Computed values

## Ti2Ga [P63/mmc], +1% uniaxial strain along [11-20]
GGA-PBE results
electronic DOS in a window of about ±0.2 eV centered on the Fermi energy: 1.213 states/eV per atom
strain energy per atom: 0.787 meV per atom
uniaxial tensile stress (negative in compression): 1.597 GPa

## Cd<sub>2</sub>V<sub>2</sub>O<sub>7</sub> [Fd-3m, No. 227]
GGA-PBE results
remark: doubtful: it includes the strain energy of another functional's geometry
formation energy per atom: -1.77 eV per atom

## Ni2ZnNb2O8 [C2/c]
r²SCAN results
maximum local spin moment: 1.650 μ_B

## ScBiSe<sub>2</sub>Te, nanosheet
GGA-PBEsol results
remark: doubtful
electron affinity (EA): 4.11 eV

## CoFe<sub>2</sub>O<sub>4</sub> [Fd-3m, No. 227]
GGA-PBE results
net magnetic moment μ: 0.71 μ_B/atom
experiment: saturation moment per atom 0.529 μB (inverse spinel, extrapolated to 0 K)

## TaNbO<sub>4</sub> [P-42<sub>1</sub>m, No. 113]
MACE-MPA-0 (machine-learned potential) results
elastic stiffness coefficient c<sub>44</sub>: 69.13 GPa
Hill-averaged Poisson ratio: 0.366
longitudinal wave velocity of the polycrystalline aggregate: 6.710 km/s
transverse wave speed c<sub>T</sub> in a polycrystalline solid: 3.087 km/s
Debye temperature from elastic constants: 450.8 K

## CuInI<sub>4</sub> [P-3m1, No. 164]
PBE+D3(BJ) results
electronic DOS in a window of about ±0.4 eV centered on the Fermi energy: 0.782 states/eV per atom

## β-TeO<sub>3</sub>, +1.12% shear strain between [0001] and [11-20]
GGA-PBEsol results
lowest Γ-point phonon frequency excluding acoustic modes (imaginary reported as negative): 198.4 1/cm

## Na<sub>2</sub>MgZnAs<sub>2</sub> [P-4m2, No. 115], +1% biaxial strain in the (001) plane
DFT-LDA results
lowest Γ-point phonon frequency excluding acoustic modes (imaginary reported as negative): 102.2 1/cm

## Hf<sub>4</sub>Ti<sub>3</sub>N<sub>7</sub> [C2/m, No. 12], +1% uniaxial strain along [010]
DFT-LDA results
electronic DOS in a window of about ±0.4 eV centered on the Fermi energy: 0.378 states/eV per atom

## Cd<sub>5</sub>ZnS<sub>6</sub> [Cm, No. 8]
r²SCAN results
density ρ: 4.657 g cm⁻³
nearest-neighbor distance averaged over all atoms: 2.457 Å
lattice constant a: 7.094 Å
lattice parameter b: 12.31 Å
cell parameter along the c axis: 7.098 Å
β (conventional cell): 109.4 °

## WReO<sub>6</sub> [P4/mmm, No. 123], +1.5% biaxial strain in the (001) plane
GGA-PBE results
electronic DOS in a window of about ±0.2 eV centered on the Fermi energy: 0.178 states/eV per atom
strain energy per atom: 11.58 meV per atom
mean in-plane stress σ<sub>∥</sub> (positive = tensile): 8.909 GPa